Simulation summary

Q: What does MACE-MPA-0+D3(BJ) (machine-learned potential) give for BiSbSeTe2 (Pm, monoclinic)?
A: The bulk elastic modulus is 34 GPa.

Q: What does r2SCAN+SOC give for a neutral Ir vacancy in MoIr (R-3m) (32-atom cell, Ir-rich) (remark: doubtful: it includes the strain energy of another functional's geometry)?
A: The defect formation enthalpy ΔH_f is 3.13 eV.